Calculated properties

Crystal; Space group; Method; Remark; Isotropic shear modulus μ (Hill approximation) [GPa]; E_Hill [GPa]; Elastic stiffness coefficient c11 [GPa]; Elastic stiffness coefficient c12 [GPa]; Elastic stiffness coefficient c44 [GPa]; ν_VRH
Pb3SnSeS3; Pm-3m; LDA; doubtful; 35.60; 90.20; 160.6; 16.48; 21.26; 0.267